First-principles data

According to LAK on r²SCAN geometries, a Ga atom (neighbours O at 1.84, 1.84, 1.85 and 1.85 Å; nearest metal Ga at 2.88 Å; 5.58 Å from the defect) at an O vacancy (charge +1; the missing O was bonded to 1 In, 1 Ga and 2 Zn; nearest metals Zn at 2.1 Å, Ga at 2.2 Å, In at 2.4 Å, Zn at 2.9 Å and Zn at 2.9 Å) in low-density amorphous InGaZnO₄ (4.75 g/cm³) (remark: a learned potential made the glass; this form is never the stable one in HSE06) has a local s spin magnetization inside the PAW sphere of 0.004 electrons, a p component of the local spin magnetization in the PAW sphere of 0.004 electrons and an on-site d spin population (PAW sphere) of 0.001 electrons.

According to r²SCAN, an In atom (neighbours O at 2.13, 2.14, 2.19, 2.19, 2.27 and 2.37 Å; nearest metal Zn at 2.87 Å; 4.28 Å from the defect) at an O vacancy (charge +1; the missing O was bonded to 1 In and 2 Zn; nearest metals Zn at 1.8 Å, In at 2.0 Å, Zn at 2.3 Å, Zn at 3.4 Å and Zn at 3.5 Å) in amorphous In-Zn oxide (In:Zn = 1:1) (remark: a learned potential made the glass; this form is never the stable one in HSE06) has a local s spin magnetization inside the PAW sphere of -0.001 electrons, a p component of the local spin magnetization in the PAW sphere of -0.002 electrons and an on-site d spin population (PAW sphere) of 0.000 electrons.

According to r²SCAN, a Zn atom (neighbours O at 1.94, 1.97, 2.00 and 2.37 Å; nearest metal Ga at 2.84 Å; 2.07 Å from the defect) at an O vacancy (charge +1; the missing O was bonded to 1 Ga and 3 Zn; nearest metals Ga at 1.7 Å, Zn at 2.1 Å, Zn at 2.4 Å, Zn at 2.7 Å and Zn at 3.3 Å) in non-crystalline In–Ga–Zn oxide with [In]:[Ga]:[Zn] = 1:3:6 (remark: a learned potential made the glass; this form is never the stable one in HSE06) has a local s spin magnetization inside the PAW sphere of 0.005 electrons, a p component of the local spin magnetization in the PAW sphere of 0.004 electrons and an on-site d spin population (PAW sphere) of 0.013 electrons.

At the r²SCAN level, a Ga atom (neighbours O at 1.78, 1.85, 1.86 and 1.88 Å; nearest metal Ga at 3.05 Å; 2.3 Å from the defect) at an O vacancy holding two H (charge +1; as unbonded H and H on metal; the missing O was bonded to 3 Ga; nearest metals Ga at 1.7 Å, Ga at 2.1 Å, Ga at 2.5 Å, Ga at 3.0 Å and Ga at 3.4 Å) in amorphous Ga-Zn-O with Ga:Zn = 5:1 (remark: a learned potential made the glass; this form is never the stable one in HSE06) shows a local s spin magnetization inside the PAW sphere of -0.006 electrons, a p component of the local spin magnetization in the PAW sphere of -0.006 electrons and an on-site d spin population (PAW sphere) of 0.006 electrons.

At the LAK on r²SCAN geometries level, an O atom (neighbours Ga at 1.85 Å (which has 4 O), Ga at 1.85 Å (3 O), Zn at 1.96 Å (4 O); 3.36 Å from the defect) at an O vacancy (charge +1; the missing O was bonded to 3 Ga; nearest metals Ga at 1.8 Å, Ga at 2.0 Å, Ga at 2.1 Å, Zn at 3.3 Å and Zn at 3.6 Å) in amorphous Ga-Zn-O with Ga:Zn = 1:1 (remark: a learned potential made the glass; this form is never the stable one in HSE06) shows a local s spin magnetization inside the PAW sphere of 0.008 electrons and a p component of the local spin magnetization in the PAW sphere of 0.067 electrons.

At the LAK on r²SCAN geometries level, an O atom (neighbours In at 2.09 Å (which has 5 O), In at 2.16 Å (4 O), In at 2.19 Å (5 O), In at 2.24 Å (6 O); 3.03 Å from the defect) at an O vacancy (charge +1; the missing O was bonded to 1 In and 2 Zn; nearest metals Zn at 1.8 Å, In at 2.1 Å, Zn at 2.5 Å, In at 3.5 Å and In at 3.5 Å) in amorphous In-Zn oxide (In:Zn = 2:1) (remark: a learned potential made the glass; this form is never the stable one in HSE06) shows a local s spin magnetization inside the PAW sphere of 0.005 electrons and a p component of the local spin magnetization in the PAW sphere of 0.085 electrons.

At the r²SCAN level, a Ga atom (neighbours O at 1.81, 1.85 and 1.88 Å; nearest metal Ga at 2.99 Å; 1.68 Å from the defect) with the most spin in its sphere at an O vacancy (charge +1; the missing O was bonded to 1 In and 2 Ga; nearest metals Ga at 1.6 Å, Ga at 1.7 Å, In at 2.6 Å, Ga at 3.3 Å and In at 3.7 Å) in amorphous In-Ga oxide (In:Ga = 1:5) (remark: a learned potential made the glass; this form is never the stable one in HSE06) shows a local s spin magnetization inside the PAW sphere of 0.096 electrons, a p component of the local spin magnetization in the PAW sphere of 0.111 electrons and an on-site d spin population (PAW sphere) of 0.005 electrons.

According to r²SCAN, an In atom (neighbours O at 2.08, 2.09, 2.15 and 2.17 Å; nearest metal Zn at 3.35 Å; 2.25 Å from the defect) at an O vacancy (charge +1; the missing O was bonded to 2 In and 2 Zn; nearest metals Zn at 1.7 Å, In at 2.3 Å, In at 2.8 Å, Zn at 3.1 Å and Ga at 3.1 Å) in non-crystalline In–Ga–Zn oxide with [In]:[Ga]:[Zn] = 1:1:2 (remark: a learned potential made the glass; it may ionize in a larger cell; this form is never the stable one in HSE06) has a local s spin magnetization inside the PAW sphere of 0.005 electrons, a p component of the local spin magnetization in the PAW sphere of 0.000 electrons and an on-site d spin population (PAW sphere) of 0.000 electrons.

According to LAK on r²SCAN geometries, an H atom (neighbours In at 1.95 Å (which has 5 O); nearest O at 2.05 and 2.26 Å) with the most spin in its sphere at interstitial H (charge 0; as H on metal; nearest metals In at 1.9 Å, Ga at 2.3 Å, In at 2.5 Å, Ga at 2.9 Å and In at 3.1 Å) in amorphous In-Ga-O with In:Ga = 1:1 (remark: a learned potential made the glass; the structure isn't a minimum in HSE06; this form is never the stable one in HSE06) has a local s spin magnetization inside the PAW sphere of 0.248 electrons.

At the LAK on r²SCAN geometries level, an In atom (neighbours O at 2.11, 2.12, 2.14 and 2.16 Å; nearest metal Zn at 2.84 Å; 1.92 Å from the defect) with the most spin in its sphere at an O vacancy (charge +1; the missing O was bonded to 3 In and 1 Zn; nearest metals In at 1.9 Å, Zn at 2.2 Å, In at 2.3 Å, In at 2.4 Å and Ga at 3.3 Å) in non-crystalline In–Ga–Zn oxide with [In]:[Ga]:[Zn] = 2:1:1 (remark: a learned potential made the glass; this form is never the stable one in HSE06) shows a local s spin magnetization inside the PAW sphere of 0.099 electrons, a p component of the local spin magnetization in the PAW sphere of 0.081 electrons and an on-site d spin population (PAW sphere) of 0.005 electrons.

At the HSE06 on r²SCAN geometries level, a Zn atom (neighbours O at 1.98, 2.03, 2.08, 2.15 and 2.49 Å; nearest metal Zn at 2.91 Å; 3.92 Å from the defect) at an O vacancy (charge +1; the missing O was bonded to 1 In, 1 Ga and 2 Zn; nearest metals Ga at 1.6 Å, In at 2.1 Å, Zn at 2.2 Å, Zn at 2.9 Å and Zn at 2.9 Å) in amorphous In-Ga-Zn oxide (In:Ga:Zn = 5:1:6) (remark: a learned potential made the glass; it may ionize in a larger cell; this form is never the stable one in HSE06) shows a local s spin magnetization inside the PAW sphere of 0.003 electrons, a p component of the local spin magnetization in the PAW sphere of 0.003 electrons and an on-site d spin population (PAW sphere) of 0.002 electrons.

According to LAK on r²SCAN geometries, a Ga atom (neighbours O at 1.94, 1.94, 2.00 and 2.09 Å; nearest metal Zn at 2.90 Å; 1.97 Å from the defect) with the most spin in its sphere at an O vacancy holding two H (charge +1; as H2; the missing O was bonded to 1 In, 1 Ga and 1 Zn; nearest metals Ga at 2.0 Å, Zn at 2.0 Å, In at 2.9 Å, Ga at 3.1 Å and Ga at 3.2 Å) in non-crystalline In–Ga–Zn oxide with [In]:[Ga]:[Zn] = 1:2:1 (remark: a learned potential made the glass; this form is never the stable one in HSE06) has a local s spin magnetization inside the PAW sphere of 0.107 electrons, a p component of the local spin magnetization in the PAW sphere of 0.104 electrons and an on-site d spin population (PAW sphere) of 0.006 electrons.